First-principles data

non-crystalline In-Ga oxide of metal composition In:Ga = 2:1, O atom (bonded to 3 In and 1 Ga at 1.83 to 2.36 Å), pristine, quenched model 7 by HSE06 on r2SCAN geometries (remark: such values missed their lab check; a learned potential made the glass) → C_Q (e²qQ/h) of ¹⁷O 4.31 MHz
amorphous In-Ga-Zn-O (In:Ga:Zn = 4:1:1), O atom (bonded to 2 In and 2 Ga at 1.89 to 2.61 Å), pristine, quenched model 7 by HSE06 on r2SCAN geometries (remark: such values missed their lab check; a learned potential made the glass) → C_Q (e²qQ/h) of ¹⁷O 4.79 MHz
non-crystalline Ga-Zn oxide of metal composition Ga:Zn = 5:1, O atom (bonded to 2 Ga and 1 Zn; 2.31 Å from the defect) at interstitial H (charge -1; as a hydroxyl; nearest metals Ga at 2.3 Å, Ga at 2.3 Å, Zn at 3.0 Å, Ga at 3.0 Å and Ga at 3.1 Å) by HSE06 on r2SCAN geometries (remark: such values missed their lab check; a learned potential made the glass; the structure isn't a minimum in HSE06; metals trap two of the electrons) → C_Q (e²qQ/h) of ¹⁷O 5.70 MHz
amorphous In-Ga-Zn oxide (In:Ga:Zn = 2:1:3), O atom (bonded to 1 In, 1 Ga and 2 Zn; to 1 In and 2 Zn without the defect; 2.61 Å from the defect) at interstitial H (charge -1; as H on metal; nearest metals Zn at 1.6 Å, Zn at 1.7 Å, Ga at 2.5 Å, Zn at 2.5 Å and Ga at 3.0 Å) by DFT (r2SCAN) (remark: such values missed their lab check; a learned potential made the glass; usually not the lowest form at this charge) → C_Q (e²qQ/h) of ¹⁷O -2.00 MHz, quadrupolar asymmetry parameter ηQ 0.89
amorphous In-Ga-Zn-O (In:Ga:Zn = 2:3:1), O atom (bonded to 2 In and 2 Ga; 2.45 Å from the defect) at an O vacancy holding one H (charge -1; as H on metal; the missing O was bonded to 2 In and 2 Ga; nearest metals Ga at 1.8 Å, In at 2.4 Å, Ga at 2.5 Å, In at 3.1 Å and In at 3.3 Å) by DFT (r2SCAN) (remark: such values missed their lab check; a learned potential made the glass; it may ionize in a larger cell; metals trap two of the electrons, and in HSE06 such forms are almost never as stable as charge +1) → C_Q (e²qQ/h) of ¹⁷O 3.94 MHz, quadrupolar asymmetry parameter ηQ 0.54
non-crystalline Ga-Zn oxide of metal composition Ga:Zn = 2:1, O atom (bonded to 1 Ga and 2 Zn; to 2 Ga and 2 Zn without the defect; 2.45 Å from the defect) at an O vacancy (charge 0; the missing O was bonded to 2 Ga and 2 Zn; nearest metals Zn at 1.6 Å, Zn at 1.6 Å, Ga at 1.9 Å, Ga at 2.5 Å and Ga at 3.5 Å) by LAK on r2SCAN geometries (remark: such values missed their lab check; a learned potential made the glass) → C_Q (e²qQ/h) of ¹⁷O 2.84 MHz
amorphous In-Ga-Zn-O (In:Ga:Zn = 1:2:1), O atom (bonded to 2 Ga and 2 Zn; 2.80 Å from the defect) at an O vacancy holding two H (charge 0; as two H on metals; the missing O was bonded to 2 Ga and 1 Zn; nearest metals Ga at 1.7 Å, Zn at 2.6 Å, Ga at 2.6 Å, Ga at 3.1 Å and Ga at 3.1 Å) by HSE06 on r2SCAN geometries (remark: such values missed their lab check; a learned potential made the glass; includes a lasting rearrangement of the glass) → C_Q (e²qQ/h) of ¹⁷O 1.22 MHz
amorphous In-Ga-Zn oxide (In:Ga:Zn = 3:2:1), O atom (bonded to 3 Ga at 1.87 to 1.93 Å), defect-free, quenched sample 6 by HSE06 on r2SCAN geometries (remark: such values missed their lab check; a learned potential made the glass) → C_Q (e²qQ/h) of ¹⁷O 5.81 MHz
non-crystalline In-Zn oxide of metal composition In:Zn = 2:1, O atom (bonded to 3 In and 1 Zn; 2.64 Å from the defect) at an O vacancy holding one H (charge +1; as H on metal; the missing O was bonded to 4 In; nearest metals In at 1.9 Å, In at 2.1 Å, In at 2.4 Å, In at 2.6 Å and In at 3.3 Å) by HSE06 on r2SCAN geometries (remark: such values missed their lab check; a learned potential made the glass) → C_Q (e²qQ/h) of ¹⁷O 5.17 MHz
amorphous In-Ga oxide (In:Ga = 1:2), O atom (bonded to 1 In and 2 Ga; 3.71 Å from the defect) at an O vacancy holding one H (charge +1; as H on metal; the missing O was bonded to 1 In and 3 Ga; nearest metals Ga at 1.9 Å, Ga at 1.9 Å, Ga at 2.2 Å, In at 2.3 Å and Ga at 3.4 Å) by LAK on r2SCAN geometries (remark: such values missed their lab check; a learned potential made the glass) → C_Q (e²qQ/h) of ¹⁷O 4.69 MHz
amorphous In-Ga-Zn-O (In:Ga:Zn = 1:4:1), O atom (bonded to 2 Ga and 1 Zn; 2.53 Å from the defect) at interstitial H (charge +1; as a hydroxyl; nearest metals Zn at 2.4 Å, Ga at 2.5 Å, Ga at 2.5 Å, In at 2.7 Å and In at 2.8 Å) by HSE06 on r2SCAN geometries (remark: such values missed their lab check; a learned potential made the glass) → C_Q (e²qQ/h) of ¹⁷O 3.45 MHz
non-crystalline In-Ga oxide of metal composition In:Ga = 1:1, O atom (bonded to 3 In and 1 Ga; to 2 In and 1 Ga without the defect; 3.78 Å from the defect) at an O vacancy (charge +2; the missing O was bonded to 3 In and 1 Ga; nearest metals In at 2.3 Å, Ga at 2.4 Å, In at 2.6 Å, In at 2.8 Å and In at 3.8 Å) by HSE06 on r2SCAN geometries (remark: such values missed their lab check; a learned potential made the glass) → C_Q (e²qQ/h) of ¹⁷O -3.22 MHz
amorphous form of In2O3, O atom (bonded to 4 In; 3.21 Å from the defect) at two interstitial H from a split H2 (charge 0; as one H on metal and a hydroxyl; the metals nearest to either H are In at 1.7 Å, In at 2.7 Å, In at 2.8 Å, In at 2.9 Å and In at 3.2 Å) by HSE06 on r2SCAN geometries (remark: such values missed their lab check; a learned potential made the glass; includes a lasting rearrangement of the glass) → C_Q (e²qQ/h) of ¹⁷O -1.79 MHz
amorphous In-Ga-Zn-O (In:Ga:Zn = 5:1:3), O atom (bonded to 2 In and 1 Ga; 3.39 Å from the defect) at an O vacancy (charge +2; the missing O was bonded to 2 In and 2 Zn; nearest metals In at 2.3 Å, In at 2.5 Å, Zn at 2.5 Å, Zn at 2.7 Å and Zn at 2.8 Å) by HSE06 on r2SCAN geometries (remark: such values missed their lab check; a learned potential made the glass; includes a lasting rearrangement of the glass) → C_Q (e²qQ/h) of ¹⁷O 4.31 MHz
amorphous In-Ga-Zn oxide (In:Ga:Zn = 1:1:4), O atom (bonded to 1 Ga and 3 Zn; 2.96 Å from the defect) at an O vacancy holding one H (charge +1; as H on metal; the missing O was bonded to 2 Ga and 2 Zn; nearest metals Ga at 1.8 Å, Ga at 1.9 Å, Zn at 2.5 Å, Zn at 2.7 Å and Zn at 3.3 Å) by DFT (r2SCAN) (remark: such values missed their lab check; a learned potential made the glass; includes a lasting rearrangement of the glass) → C_Q (e²qQ/h) of ¹⁷O -2.89 MHz, quadrupolar asymmetry parameter ηQ 0.38
amorphous In-Zn oxide (In:Zn = 5:1), O atom (bonded to 2 In and 1 Zn; to 3 In and 1 Zn without the defect; 2.88 Å from the defect) at an O vacancy holding one H (charge -1; as H on metal; the missing O was bonded to 4 In; nearest metals In at 1.9 Å, In at 2.0 Å, In at 2.3 Å, In at 2.9 Å and Zn at 3.7 Å) by LAK on r2SCAN geometries (remark: such values missed their lab check; a learned potential made the glass; it may ionize in a larger cell; metals trap two of the electrons, and in HSE06 such forms are almost never as stable as charge +1) → C_Q (e²qQ/h) of ¹⁷O 3.44 MHz
non-crystalline In-Zn oxide of metal composition In:Zn = 1:2, O atom (bonded to 2 In and 2 Zn; 2.90 Å from the defect) at an O vacancy holding two H (charge +2; as one H on metal and a hydroxyl; the missing O was bonded to 1 In and 3 Zn; nearest metals Zn at 1.9 Å, Zn at 2.0 Å, In at 2.2 Å, Zn at 2.2 Å and Zn at 2.8 Å) by DFT (r2SCAN) (remark: such values missed their lab check; a learned potential made the glass; the sign means little, as η is near 1) → C_Q (e²qQ/h) of ¹⁷O -2.51 MHz, quadrupolar asymmetry parameter ηQ 0.91
amorphous Ga-Zn oxide (Ga:Zn = 1:2), O atom (bonded to 3 Zn at 1.90 to 1.91 Å), defect-free, quenched sample 3 by DFT (r2SCAN) (remark: such values missed their lab check; a learned potential made the glass) → C_Q (e²qQ/h) of ¹⁷O 4.12 MHz, quadrupolar asymmetry parameter ηQ 0.88
amorphous In-Ga-Zn-O (In:Ga:Zn = 5:1:6), O atom (bonded to 1 Ga and 2 Zn; 3.34 Å from the defect) at an O vacancy (charge 0; the missing O was bonded to 4 Zn; nearest metals Zn at 1.5 Å, Zn at 1.6 Å, Zn at 1.7 Å, Zn at 2.9 Å and Zn at 3.2 Å) by LAK on r2SCAN geometries (remark: such values missed their lab check; a learned potential made the glass) → C_Q (e²qQ/h) of ¹⁷O 4.72 MHz
amorphous Ga2O3, O atom (bonded to 3 Ga at 1.81 to 1.95 Å), defect-free, quenched sample 5 by DFT (r2SCAN) (remark: such values missed their lab check; a learned potential made the glass) → C_Q (e²qQ/h) of ¹⁷O 3.98 MHz, quadrupolar asymmetry parameter ηQ 0.59
non-crystalline In-Ga oxide of metal composition In:Ga = 1:5, O atom (bonded to 3 Ga; 3.21 Å from the defect) at an O vacancy with two H 4.2 and 7.2 Å away (charge +2; as one H on metal and a hydroxyl; the missing O was bonded to 3 Ga; the metals nearest to the vacant site are Ga at 1.9 Å, Ga at 2.2 Å, Ga at 2.3 Å, Ga at 3.0 Å and Ga at 3.0 Å) by DFT (r2SCAN) (remark: such values missed their lab check; a learned potential made the glass) → C_Q (e²qQ/h) of ¹⁷O 4.19 MHz, quadrupolar asymmetry parameter ηQ 0.56
amorphous In-Ga-Zn-O (In:Ga:Zn = 1:3:2), O atom (bonded to 2 In and 2 Ga at 1.86 to 2.35 Å), pristine, quenched model 6 by DFT (r2SCAN) (remark: such values missed their lab check; a learned potential made the glass) → C_Q (e²qQ/h) of ¹⁷O -3.33 MHz, quadrupolar asymmetry parameter ηQ 0.85
amorphous In-Ga-Zn-O (In:Ga:Zn = 1:3:6), O atom (bonded to 1 Ga and 3 Zn; 3.94 Å from the defect) at interstitial H (charge -1; as H on metal; nearest metals Zn at 1.6 Å, Zn at 1.8 Å, Ga at 2.5 Å, Zn at 3.1 Å and Zn at 3.3 Å) by DFT (r2SCAN) (remark: such values missed their lab check; a learned potential made the glass; usually not the lowest form at this charge) → C_Q (e²qQ/h) of ¹⁷O 2.78 MHz, quadrupolar asymmetry parameter ηQ 0.63
amorphous In-Ga-Zn oxide (In:Ga:Zn = 2:1:1), O atom (bonded to 2 In and 1 Zn; to 2 In and 2 Zn without the defect; 3.57 Å from the defect) at an O vacancy with one H 2.6 Å away (charge -1; as H on metal; the missing O was bonded to 2 In and 2 Zn; the metals nearest to the vacant site are Zn at 1.6 Å, In at 1.9 Å, In at 2.1 Å, Zn at 2.5 Å and Zn at 3.5 Å) by HSE06 on r2SCAN geometries (remark: such values missed their lab check; a learned potential made the glass; metals trap two of the electrons, and in HSE06 such forms are almost never as stable as charge +1; the sign means little, as η is near 1) → C_Q (e²qQ/h) of ¹⁷O -5.60 MHz
amorphous In-Ga-Zn-O (In:Ga:Zn = 3:1:2), O atom (bonded to 2 In and 2 Zn; 3.78 Å from the defect) at interstitial H (charge -1; as a hydroxyl; nearest metals Zn at 2.4 Å, Zn at 2.5 Å, Ga at 2.9 Å, Ga at 3.2 Å and In at 3.3 Å) by LAK on r2SCAN geometries (remark: such values missed their lab check; a learned potential made the glass; it may ionize in a larger cell; metals trap two of the electrons, and in HSE06 such forms are almost never as stable as charge +1; includes a lasting rearrangement of the glass) → C_Q (e²qQ/h) of ¹⁷O -1.63 MHz
non-crystalline In-Ga oxide of metal composition In:Ga = 3:1, O atom (bonded to 2 In and 1 Ga; 2.78 Å from the defect) at an O vacancy (charge 0; the missing O was bonded to 2 In and 1 Ga; nearest metals In at 1.9 Å, In at 2.1 Å, Ga at 2.1 Å, In at 3.4 Å and In at 3.5 Å) by LAK on r2SCAN geometries (remark: such values missed their lab check; a learned potential made the glass; it may ionize in a larger cell) → C_Q (e²qQ/h) of ¹⁷O 5.39 MHz
amorphous In-Zn oxide (In:Zn = 1:3), O atom (bonded to 2 In and 2 Zn; 2.56 Å from the defect) at two interstitial H from a split H2 (charge 0; as one H on metal and a hydroxyl; the metals nearest to either H are Zn at 1.6 Å, Zn at 1.7 Å, Zn at 2.5 Å, Zn at 2.5 Å and In at 2.7 Å) by DFT (r2SCAN) (remark: such values missed their lab check; a learned potential made the glass; includes a lasting rearrangement of the glass) → C_Q (e²qQ/h) of ¹⁷O 5.64 MHz, quadrupolar asymmetry parameter ηQ 0.50
amorphous In-Ga-Zn-O (In:Ga:Zn = 3:1:1), O atom (bonded to 4 In; 3.02 Å from the defect) at an O vacancy (charge +2; the missing O was bonded to 1 In, 1 Ga and 1 Zn; nearest metals In at 2.1 Å, Ga at 2.1 Å, Zn at 2.4 Å, In at 3.2 Å and Ga at 3.3 Å) by LAK on r2SCAN geometries (remark: such values missed their lab check; a learned potential made the glass) → C_Q (e²qQ/h) of ¹⁷O 2.98 MHz
underdense amorphous InGaZnO4 of density 5.53 g/cm³, O atom (bonded to 3 In and 1 Zn; 2.91 Å from the defect) at an O vacancy with one H 3.2 Å away (charge -1; as H on metal; the missing O was bonded to 3 In and 1 Ga; the metals nearest to the vacant site are Zn at 1.4 Å, In at 1.8 Å, In at 2.3 Å, Ga at 3.0 Å and Ga at 3.5 Å) by LAK on r2SCAN geometries (remark: such values missed their lab check; a learned potential made the glass; metals trap two of the electrons, and in HSE06 such forms are almost never as stable as charge +1; includes a lasting rearrangement of the glass) → C_Q (e²qQ/h) of ¹⁷O 3.32 MHz
amorphous In-Ga-Zn-O (In:Ga:Zn = 2:1:2), O atom (bonded to 2 In and 2 Zn; 3.98 Å from the defect) at an O vacancy holding one H (charge +1; as H on metal; the missing O was bonded to 2 In and 1 Ga; nearest metals In at 2.0 Å, Ga at 2.0 Å, In at 2.1 Å, Ga at 3.2 Å and Zn at 3.6 Å) by HSE06 on r2SCAN geometries (remark: such values missed their lab check; a learned potential made the glass; includes a lasting rearrangement of the glass) → C_Q (e²qQ/h) of ¹⁷O 3.05 MHz
amorphous Ga-Zn oxide (Ga:Zn = 1:5), O atom (bonded to 1 Ga and 3 Zn at 1.84 to 2.05 Å), defect-free, quenched sample 3 by DFT (r2SCAN) (remark: such values missed their lab check; a learned potential made the glass) → C_Q (e²qQ/h) of ¹⁷O -3.14 MHz, quadrupolar asymmetry parameter ηQ 0.17